With MACE-MPA-0 (machine-learned potential), we obtain for a boron atom occupying a carbon lattice site (B_C) in CdC2O4 (space group P21/c) (1 in 8) a substitution energy E_sub of -1.12 eV. Calculations on a titanium atom occupying a strontium lattice site (Ti_Sr) in Sr2SnO4 (space group Cmce) (1 in 8) with HSE (remark: doubtful: two programs disagree under PBEsol) yield a substitution energy E_sub of 1.01 eV. Calculations on a selenium atom occupying a sulfur lattice site (Se_S) in GeS2 (space group P42/nmc) (1 in 16) with rVV10 yield a substitution energy E_sub of 0.38 eV. Calculations on a magnesium atom occupying a silicon lattice site (Mg_Si) in SiO2 (space group I-42d) (1 in 16) with LDA (remark: doubtful: it includes the strain energy of another functional's geometry) yield a substitution energy E_sub of 7.35 eV. Calculations on a titanium atom occupying a platinum lattice site (Ti_Pt) in Pt2Al3 (space group P-3m1) (1 in 18) with r2SCAN-L (remark: doubtful: it includes the strain energy of another functional's geometry) yield a substitution energy E_sub of 3.64 eV. Calculations on Sb substituting for P in In4NPAs2 (space group Pm) (1 in 4) with GGA-PBEsol yield a substitution energy E_sub of 0.84 eV. Calculations on W substituting for Ta in LiCu2TaSe4 (space group P-42m) (1 in 4) with GGA-PBEsol yield a substitution energy E_sub of 2.37 eV. With GGA-PBEsol, we obtain for a manganese atom occupying a cobalt lattice site (Mn_Co) in CaCo2BP (space group I4mm) (1 in 10) a substitution energy E_sub of 0.34 eV. Calculations on a phosphorus atom occupying a sulfur lattice site (P_S) (site 2 of 3) in NbW3S3Se5 (space group Pm) (1 in 6) with rVV10 yield a substitution energy E_sub of 1.68 eV. With r2SCAN+rVV10, we obtain for a germanium atom occupying a tin lattice site (Ge_Sn) in MgPbSnS3 (space group P3m1) (1 in 4) a substitution energy E_sub of 0.53 eV. With rMS-RPBEl, we obtain for a hafnium atom occupying a barium lattice site (Hf_Ba) (site 1 of 2) in Ba3CaRu2O9 (space group P-3m1) (1 in 6) (remark: doubtful: it includes the strain energy of another functional's geometry) a substitution energy E_sub of -0.64 eV. With GGA-PBEsol, we obtain for Zn substituting for Co in CoAg (space group R-3m) (1 in 16) a substitution energy E_sub of -1.06 eV. With r2SCAN+rVV10, we obtain for a platinum atom occupying a palladium lattice site (Pt_Pd) (next to 4 Nb and 8 Pd) in ScNbPd6 (space group P4/mmm) (1 in 24) a substitution energy E_sub of -0.47 eV. With GGA-PBEsol, we obtain for a niobium atom occupying a zinc lattice site (Nb_Zn) in orthorhombic ZnGeN2 (space group Pna21) (1 in 8) a substitution energy E_sub of 2.70 eV. With optB88-vdW, we obtain for Pb substituting for Sn (site 1 of 2) in ZrSnS3Se (space group P3m1) (1 in 6) (remark: doubtful: it includes the strain energy of another functional's geometry) a substitution energy E_sub of 1.20 eV. With PET-MAD-S 1.6 (machine-learned potential), we obtain for a silver atom occupying a palladium lattice site (Ag_Pd) (site 4 of 4) in Y3Pd8Au (space group Cm) (1 in 24) a substitution energy E_sub of 0.66 eV.